{"compound": "monoclinic ordered W0.5Mo0.5Te2", "space_group": "Cm, No. 8", "system": "uniaxial strain ε = -0.8% along [010]", "method": "rev-vdW-DF2", "strain energy E_s [meV per atom]": 0.641, "σ_uniaxial (tensile > 0) [GPa]": -0.975}
{"compound": "cubic carbon (C)", "space_group": "Fd-3m, No. 227", "system": "+3% (001) biaxial strain", "method": "LDA", "strain energy E_s [meV per atom]": 35.52, "direction-averaged in-plane stress σ_ip (positive for tension) [GPa]": 32.66}
{"compound": "BeGeCTe", "space_group": "I212121", "system": "-1.5% biaxial strain in the (010) plane", "method": "PET-MAD-S 1.6 (machine-learned potential)", "strain energy E_s [meV per atom]": 3.582, "direction-averaged in-plane stress σ_ip (positive for tension) [GPa]": -2.343}
{"compound": "orthorhombic AuTe2I", "space_group": "Pmma, No. 51", "system": "+3% [010]/[100] shear strain", "method": "PBE", "strain energy E_s [meV per atom]": 0.258, "shear stress [GPa]": 0.095}
{"compound": "BaTiO3", "space_group": "Amm2", "system": "+3% biaxial strain in the (001) plane", "method": "rigid-ion Morse (force field)", "remark": "doubtful", "strain energy E_s [meV per atom]": 23.39, "direction-averaged in-plane stress σ_ip (positive for tension) [GPa]": 9.290}
{"compound": "Pt2NiPdGe2Si2", "space_group": "Pm", "system": "+4.5% shear strain between [100] and [001]", "method": "SevenNet-0 (machine-learned potential)", "strain energy E_s [meV per atom]": 4.263, "shear stress [GPa]": 1.941}
{"compound": "Cd5Se2Te3", "space_group": "I-4m2", "system": "+3.6% shear strain between [110] and [001]", "method": "bond-order (force field)", "strain energy E_s [meV per atom]": 2.970, "shear stress [GPa]": 0.862}
{"compound": "trigonal bismuth triiodide (BiI3)", "space_group": "P-3, No. 147", "system": "(0001)-plane biaxial strain: +3.6%, cell clamped out of plane", "method": "PET-OMAD-S+D3(BJ) (machine-learned potential)", "strain energy E_s [meV per atom]": 8.677, "direction-averaged in-plane stress σ_ip (positive for tension) [GPa]": 0.835}
{"compound": "titanium dioxide-II", "system": "uniaxial strain ε = -0.8% along [001]", "method": "Buckingham (force field)", "strain energy E_s [meV per atom]": 0.552, "σ_uniaxial (tensile > 0) [GPa]": -2.195}
{"compound": "cubic ordered Mg0.75Zn0.25S", "space_group": "Pm-3m, No. 221", "system": "-1.5% (001) biaxial strain", "method": "RPBE", "strain energy E_s [meV per atom]": 3.933, "direction-averaged in-plane stress σ_ip (positive for tension) [GPa]": -2.319}
{"compound": "monoclinic ordered ZnSn0.5Ge0.5N2", "space_group": "Pc, No. 7", "system": "uniaxial strain ε = -0.75% along [001]", "method": "PBE", "strain energy E_s [meV per atom]": 0.498, "σ_uniaxial (tensile > 0) [GPa]": -1.543}
{"compound": "rhombohedral ordered Ta0.5Nb0.5Fe2In", "space_group": "R-3m, No. 166", "system": "-1.2% (0001) biaxial strain", "method": "revPBE", "strain energy E_s [meV per atom]": 5.134, "direction-averaged in-plane stress σ_ip (positive for tension) [GPa]": -4.456}
{"compound": "tetragonal lead metastannate (PbSnO3)", "space_group": "I4/m, No. 87", "system": "-3% (001) biaxial strain", "method": "SevenNet-l3i5 (machine-learned potential)", "strain energy E_s [meV per atom]": 5.761, "direction-averaged in-plane stress σ_ip (positive for tension) [GPa]": -1.790}
{"compound": "rhombohedral ordered LiTa0.5Nb0.5O3", "space_group": "R3, No. 146", "system": "-1.5% (0001) biaxial strain", "method": "PBE", "strain energy E_s [meV per atom]": 3.928, "direction-averaged in-plane stress σ_ip (positive for tension) [GPa]": -3.485}
{"compound": "ordered PbS0.5Se0.5", "system": "atomically thin sheet, in-plane strain: +2%, biaxial", "method": "LDA", "strain energy E_s [meV per atom]": 9.286, "mean in-plane stress (σ_xx + σ_yy)/2 (negative in compression) [N/m]": 1.634}
{"compound": "trigonal GeSi5C6", "space_group": "P3m1, No. 156", "system": "uniaxial strain ε = +1.5% along [11-20]", "method": "CHGNet 0.3.0 (machine-learned potential)", "strain energy E_s [meV per atom]": 1.084, "σ_uniaxial (tensile > 0) [GPa]": 2.172}